DFT results

At the optB88-vdW//r2SCAN+rVV10 level, the reaction [C2H5S]* + HfCl4 → Cl* + [C2H5S]HfCl3* at a full inhibitor layer of diethyl sulfide (bound by Et2S → C2H5S* + C2H5*; 2.7 per nm²) on clean W(110) (in-plane cell area 1.48 nm²) (remark: not checked against measurements; the separated products may be too high) shows a reaction energy (from the separated reactants to the separated products) of 1.57 eV.
At the RPBE ΔSCF on r2SCAN+rVV10 geometries level, a surface Ir atom (bonded to H, O and 9 Ir; 1.2 Å below the adsorbate-free surface's top heavy atom) beside reacted B2H6 (split into B2H4 (on Ir and O) and 2 × H (on Ir)) on Ir(111), with a quarter layer of O in fcc hollows (2×2) (coverage 0.98 per nm²) (remark: its lab check passed, but had no case like this; other products may be lower) shows a core-level Ir 4f7/2 binding energy (from the Fermi level, calibrated to one measured line) of 60.64 eV and a core-level Ir 4f7/2 binding-energy shift (relative to the substrate's own line) of -0.17 eV.